First-principles data

When HfTa2Ge2 [P4/mbm] (+1% uniaxial strain along [110]) is calculated with PET-OMat-S (machine-learned potential), the volume per atom is 17.5 A^3/atom.

We ran HSE06 on ruthenium indium oxide (RuInO4) [P21/c, #14] (-1.5% (001) biaxial strain) and found that its net magnetization is 0.50 μB per atom.

We ran HSE06 on rubidium magnesium cadmium fluoride (Rb2MgCdF6) [Fm-3m, #225] (+2% (001) biaxial strain) and found that its calculated VBM–CBM gap is 7.10 eV.

When HgAsP [P3m1, #156] is calculated with AM05 (remark: doubtful: it relaxed to a cell whose proportions differ from the given one's by over 8%), the formation energy per atom is 0.07 eV atom⁻¹.

When MgAg2TeSe4 [Imma, #74] (+0.5% (010) biaxial strain) is calculated with TM, the calculated VBM–CBM gap is 0.00 eV.

When AgC2S2O6F6 [P-1] is calculated with rev-vdW-DF2, the formation energy per atom is -1.31 eV atom⁻¹.

We ran PBEsol+DMFT on AlB2-type VB2 [P6/mmm] and found that its maximum PM-phase persistent d-shell moment is 0.120 Bohr magnetons, its maximum equal-time d-shell moment is 1.758 Bohr magnetons and its mass enhancement m*/m is 1.181.

We ran r2SCAN on the Ru-Ir-Co compound RuIrCo4 [C2/m, #12] (remark: doubtful: it includes the strain energy of another functional's geometry) and found that its formation energy per atom is 0.41 eV atom⁻¹.